Simulation summary

According to PBEsol, the (101̄0) surface plane of molybdenum phosphide (MoP) (P6₃/mmc) (5.5 Å film) has an electronic density of states near the Fermi level (within about 0.2 eV) of 0.686 states/eV per atom.
According to PBE, the δ-tungsten mononitride(112̄0) surface (8.5 Å film) has an electronic density of states near the Fermi level (within about 0.2 eV) of 0.527 states/eV per atom.
According to r²SCAN, MnNi (R3̄m) (remark: doubtful) has an electronic density of states near the Fermi level (within about 0.2 eV) of 1.535 states/eV per atom and a Fermi-surface average of vF of 2.967 10⁵ m/s.
According to LDA, a (001)-cut slab of titanium disilicide (TiSi₂) (about 9 Å thick) has an electronic density of states near the Fermi level (within about 0.2 eV) of 0.806 states/eV per atom.
According to PBE, the TiHf₂CN₂(010) surface (Imm2) (4.5 Å film) has an electronic density of states near the Fermi level (within about 0.2 eV) of 0.478 states/eV per atom.
At the PBEsol level, MgScPtSi (P63mc) shows an electronic density of states near the Fermi level (within about 0.2 eV) of 0.294 states/eV per atom.
According to LDA, the B2 FeCo(110) surface (Pm3̄m) (11.9 Å film) has an electronic density of states near the Fermi level (within about 0.2 eV) of 0.714 states/eV per atom and a highest spin moment of any atom of 2.860 μ_B.
At the PBEsol level, the hcp lithium(0001) surface (15.0 Å film) shows an electronic density of states near the Fermi level (within about 0.2 eV) of 0.515 states/eV per atom.
At the optB88-vdW level, the NbTi₅(010) surface (Cm) (8.5 Å film) shows an electronic density of states near the Fermi level (within about 0.2 eV) of 1.473 states/eV per atom.
At the PBEsol level, dititanium nitride (Ti₂N) (R3̄m) shows an electronic density of states near the Fermi level (within about 0.2 eV) of 0.789 states/eV per atom and a Fermi-surface average of vF of 3.083 10⁵ m/s.
At the PW91 level, BiGaCu₂ (P6̄m2) shows an electronic density of states near the Fermi level (within about 0.2 eV) of 0.325 states/eV per atom and a Fermi-surface average of vF of 10.58 10⁵ m/s.
According to rev-vdW-DF2, a (10-10) film of Zn (about 11 Å thick, with In for the outermost Zn) has an electronic density of states near the Fermi level (within about 0.2 eV) of 0.345 states/eV per atom.
According to rev-vdW-DF2, TaZrCN (P3m1) has an electronic density of states near the Fermi level (within about 0.2 eV) of 0.217 states/eV per atom and a Fermi-surface average of vF of 5.315 10⁵ m/s.
According to r²SCAN, the MoTi₃Si₂C₆(100) surface (C2) (4.8 Å film) has an electronic density of states near the Fermi level (within about 0.2 eV) of 0.268 states/eV per atom.
According to PBE, a (110) film of IrCoAl2 (about 8 Å thick, with Pt for the outermost Al) has an electronic density of states near the Fermi level (within about 0.2 eV) of 1.165 states/eV per atom, a spin polarization ratio near the Fermi energy of -38.84 % and a highest spin moment of any atom of 1.273 μ_B.
According to r²SCAN+D3(BJ), AlMgB₄ (Immm) has an electronic density of states near the Fermi level (within about 0.2 eV) of 0.120 states/eV per atom.
According to PBE, the MoSi2-type AlAu₂(001) surface (I4/mmm) (17.5 Å film) has an electronic density of states near the Fermi level (within about 0.2 eV) of 0.255 states/eV per atom.
At the PBEsol level, the (110) surface of L10 NiCu (P4/mmm) (10.5 Å film) shows an electronic density of states near the Fermi level (within about 0.2 eV) of 1.632 states/eV per atom.
At the WC level, the (010) surface plane of titanium monosilicide (TiSi) (Cmmm) (14.6 Å film) shows an electronic density of states near the Fermi level (within about 0.2 eV) of 0.689 states/eV per atom.
According to PBEsol, umangite (Cu₃Se₂) has an electronic density of states near the Fermi level (within about 0.2 eV) of 0.813 states/eV per atom.
At the PBE level, the (100) surface of TaNbAsP (Imm2) (10.2 Å film) shows an electronic density of states near the Fermi level (within about 0.2 eV) of 0.492 states/eV per atom.
At the PBE+D3(BJ) level, CuBa₂O₃ (Immm) shows an electronic density of states near the Fermi level (within about 0.2 eV) of 0.114 states/eV per atom.
At the vdW-DF2 level, the L10 FeNi(110) surface (P4/mmm) (7.1 Å film) shows an electronic density of states near the Fermi level (within about 0.2 eV) of 1.067 states/eV per atom, a spin polarization ratio near the Fermi energy of -73.24 % and a highest spin moment of any atom of 3.006 μ_B.
At the r²SCAN+rVV10 level, the CsCl-type AgSc(110) surface (14.4 Å film) shows an electronic density of states near the Fermi level (within about 0.2 eV) of 0.889 states/eV per atom.
According to PBE, the (100) surface plane of ferrous chloride (FeCl₂) (P4₂/mnm) (14.9 Å film) (remark: not the ground state; doubtful) has an electronic density of states near the Fermi level (within about 0.2 eV) of 1.025 states/eV per atom.
At the RPBE level, MoTiC (P3m1) shows an electronic density of states near the Fermi level (within about 0.2 eV) of 0.610 states/eV per atom and a Fermi-surface average of vF of 1.966 10⁵ m/s.
According to SCAN, a (010)-cut slab of ordered W₀.₅Mo₀.₅Si₂ (about 8 Å thick ({001} on the underlying tetragonal axes), with As for the outermost Si) (remark: doubtful) has an electronic density of states near the Fermi level (within about 0.2 eV) of 0.741 states/eV per atom.
According to PBEsol, a (0001)-cut slab of MnNb₂ (about 11 Å thick ({111} on the underlying cubic axes)) has an electronic density of states near the Fermi level (within about 0.2 eV) of 1.030 states/eV per atom.
At the PBE level, a (0001) film of CrSn2 (about 10 Å thick, with W for the outermost Cr) shows an electronic density of states near the Fermi level (within about 0.2 eV) of 0.696 states/eV per atom, a spin polarization ratio near the Fermi energy of -0.96 % and a highest spin moment of any atom of 2.701 μ_B.
At the PBEsol level, ordered Zr₀.₂₅Ti₀.₇₅N (C2/m) shows an electronic density of states near the Fermi level (within about 0.2 eV) of 0.419 states/eV per atom.
According to PBE, the (100) surface of LaNiZnSi (Cmmm) (8.3 Å film) has an electronic density of states near the Fermi level (within about 0.2 eV) of 0.621 states/eV per atom.
At the WC level, the (110) surface of Ni2ZnCu (Fm-3m) (4.0 Å film) (remark: doubtful) shows an electronic density of states near the Fermi level (within about 0.2 eV) of 0.928 states/eV per atom.